| Crystal | Case | Theory | Remark | Result |
|---|---|---|---|---|
| monoclinic (P21/c) HfO2 with Ga on 18.8% of the cation sites and compensating vacancies on 4.69% of the O sites | stress-free, one quasi-random Hf26Ga6O61 cell | LDA | not checked against measurements | mean optical permittivity 4.78 |
| Mo-site S at the commensurate tetragonal MoSi₂(110)/TiN(111) heterointerface, Ti-terminated on the TiN side | 1 solute per 0.71 nm², 4:9 surface unit cell match, twist angle 0.1°, TiN strain 0.9% and 0.6% | r2SCAN | not checked against measurements; an idealized interface, with no sites tried inside the TiN; the conductor would break within itself first | free-surface segregation energy from a substitutional site in bulk MoSi2 (negative if bound) (solute on the TiN fracture surface) -7.73 eV |
| Cr + Zr system (two neutral atoms in free space) | lowest-energy state found, zero impact parameter, as a function of c.m. collision energy | scalar-relativistic MP2 | not checked against measurements; far from CCSD(T), as second order isn't enough | distance of closest approach (at 1 eV) 1.424 Å; distance of closest approach (at 3 eV) 1.399 Å; distance of closest approach (at 10 eV) 1.327 Å; distance of closest approach (at 30 eV) 1.197 Å |
| reduced-density amorphous InGaZnO₄ (ρ = 5.24 g cm⁻³) | O atom (bonded to 2 Ga and 2 Zn; 3.78 Å from the defect) at an O vacancy holding one H (charge -1; as H on metal; the missing O was bonded to 2 In and 2 Zn; nearest metals In at 1.7 Å, Zn at 1.8 Å, In at 2.1 Å, Zn at 2.3 Å and Ga at 3.4 Å) | r2SCAN | such values missed their lab check; a learned potential made the glass; it may ionize in a larger cell; metals trap two of the electrons, and in HSE06 such forms are almost never as stable as charge +1 | quadrupole coupling C_Q of ¹⁷O -2.99 MHz; field-gradient asymmetry η 0.48 |